First-principles data

Formula; Space group; Case; Functional; Remark; Result
SnSb3; R-3m; -; r2SCAN+rVV10; -; bulk modulus 35 GPa
ZnAuGaSe3 (1 1 2) surface; Cm; -; r2SCAN+rVV10; -; surface energy 0.38 J/m2
Al2BiAs (1 0 0) surface; P-4m2; -; r2SCAN+rVV10; -; surface energy 0.69 J/m2
Mg2Cd3Se5; I-4m2; -; r²SCAN; without LO-TO splitting; highest zone-center phonon frequency 316 cm-1
LiNdO2; P21/c; -; HSE; 4f levels left out; "computed least direct gap 5.37 eV; computed band gap with spin-orbit coupling 5.03 eV"
Hf4CN; Imma; (110) surface; r²SCAN; -; work function 3.69 eV
Li2YSi2; I4/mmm; -; r2SCAN+rVV10, for the best-conducting or the mean polarisation; above a zero of ε1 at 1.06 eV that is too damped to count; energy of the lowest plasmon for the best-conducting or the mean polarisation 14.81 eV
Pb2Sb2Te5; P-3m1; -; HSE06+D3; -; volume 31.2 Å³/atom